First-principles data

Q: What does RPBE//rev-vdW-DF2 give for the dissociation of adsorbed CH$_{2}$ into adsorbed CH and H on Mo/N-terminated β-Mo$_{2}$N(001)?
A: The intrinsic activation energy of the surface step, from the adsorbed reactant is 0.08 eV.

Task: estimate the DFT (r2SCAN) result for N_O in amorphous In-Ga-Zn-O (In:Ga:Zn = 2:1:3) (O site, d(Zn–O) = 1.85, 2.10 Å and d(In–O) = 2.15 Å in the defect-free cell) (remark: a learned potential made the glass; not checked against measurements, and a related check on crystals missed; a single hole may be bound too weakly; one site in one model).
Answer: defect correlation energy U_eff -0.20 eV

Task: estimate the RPBE + transition-state theory with a kT/h prefactor result for a Si dangling bond (backed by three Si) near the interface of HfO2 on Si(001) (0.7 Å into the Si from interface 2, the lower (001) face of Si against HfO2, total charge 0, reaction: Si• + NH3 → Si-NH2 + H) (remark: one path at one site in one model; the released atom ends up bonded, not free; more than one step, with one saddle converged; not checked against measurements).
Answer: log10 of the forward rate constant (s⁻¹) from the ZPE-corrected barrier at 125 °C 2.3, log10 of the forward rate constant (s⁻¹) from the ZPE-corrected barrier at 400 °C 6.9, log10 of the ZPE-corrected reverse rate constant in s⁻¹ at 125 °C -1.0 and log10 of the ZPE-corrected reverse rate constant in s⁻¹ at 400 °C 4.9

Q: What does PBEsol on r²SCAN+rVV10 geometries give for a zero-bias MIM junction of FE Hf$_{0.5}$Zr$_{0.5}$O$_{2}$(001) (Pca2_1) with Mo(111) on both sides (8-cation-layer monodomain ordered-alloy film, abrupt interfaces, body-centered cubic molybdenum strained to match, cubic fluorite as the polarization reference) (remark: the same calculation in HSE06 missed its lab check; the electrode is strained by up to 6.3%; an electrode reconstructed)?
A: The electron SBH at the interface on the tail side of the polarization vector is 1.18 eV, the electron Schottky barrier height with polarization pointing toward the interface is 1.89 eV, the hole Schottky barrier height with polarization pointing away from the interface is 2.87 eV and the Φ$_{p}$ (P pointing toward the interface) is 2.16 eV.

Q: What does DFT (r2SCAN) give for Ni diffusion along the Σ5 (001) twist grain boundary in fcc Cu (remark: this method missed its lab check; may depend on the cell's width)?
A: The energy of the Ni interstitial/interstitialcy relative to the lowest-energy Ni configuration there is 0.69 eV.

Q: What does vdW-DF2 give for NH$_{3}$ on TiN(111) capped by 1 ML O in the N lattice sites of the next layer (not dissociated, surface concentration 1.08E14 cm-2) (remark: the slab relaxes otherwise than in r2SCAN+rVV10; an idealized termination)?
A: The shortest bond length between an N atom of the adsorbate and an Ti atom of the surface is 2.21 Å.

Task: estimate the r²SCAN-D4//ωB97X-D3(BJ) result for the gas-phase dissociative ionization e⁻ + nHexNH2 → CH3CH2CH2CH2CH2CH2NH + H⁺ + 2 e⁻ (parent molecule: hexylamine).
Answer: thermochemical threshold at 0 K 17.60 eV

Task: estimate the CCSD(T)//ωB97X-D3(BJ) result for the gas-phase dissociative electron attachment e⁻ + SFCl → SF⁻ + Cl (remark: not checked against measurements).
Answer: thermochemical threshold at 0 K 0.50 eV

Task: estimate the ωB97X-D3(BJ) result for gas-phase abstraction from IrF$_{6}$ by SiH$_{3}$ to form IrF$_{5}$ and SiH$_{3}$F.
Answer: distance between the Ir and F atoms of the reacting bond in the first reactant 1.83 Å, Mayer bond order in reactant 1 of the Ir–F bond involved in the reaction 0.96 and Hirshfeld atomic charge on iridium in reactant 1 0.87 e

Task: estimate the rev-vdW-DF2//r²SCAN+rVV10 result for the reaction AsH3(g) → AsH2* + H* (dissociative adsorption; AsH2 goes to the Ga atom and H to the As atom) at the two atoms of one dimer (bare Ga and bare As) on clean GaAs(001)-c(4×4)α (the dimer is the middle one of its block, 1.28 nm² cell) (remark: not checked against measurements).
Answer: adsorption energy prior to reaction, negative for binding -0.48 eV and product energy referenced to the separated reactants -0.49 eV

Task: estimate the PBE0-D3(BJ)/SMD//B3LYP-D4 result for Cl⁻-mediated splitting of Sn(OH)$_{3}$-OSn(OH)$_{3}$ (SnO$_{2}$ model cluster) at its Sn–O bond under aqueous conditions (1 M etchant, 3 more waters treated explicitly, bond from the metal to the incoming group forms first) (remark: this method missed its lab check; includes the metal's uptake of water; the metal may hold too few waters; forms with a further bridge, which can be much lower, were left out).
Answer: relative Gibbs energy of the pre-reactive complex (25 °C, separated reactants as zero) -69.0 kJ/mol, Gibbs free energy of the first transition state (Sn-Cl bond formation) relative to the separated reactants at 25 °C -43.7 kJ/mol, relative free energy of the pre-cleavage intermediate carrying a new non-aqua ligand on the metal (25 °C, sum of isolated reactants set to zero) -94.1 kJ/mol, ΔG(isolated reactants → transition state 2) for cleavage of the Sn–O bond at 25 °C -53.0 kJ/mol and ΔG of the product complex vs. separated reactants (25 °C) -60.1 kJ/mol

Q: What does HISS give for an interstitial N2 molecule in amorphous In-Zn oxide (In:Zn = 2:1) (at a site beside a void where it rests at charge 0 as an N2 molecule, with N bonded to Zn at 2.14 Å, and N bonded to Zn at 2.24 Å, Fermi level at the conduction band minimum, against N2 gas) (remark: a learned potential made the glass; not checked against measurements; without dispersion; one site in one model)?
A: The E$_{form}$, charge state 0 is 1.65 eV.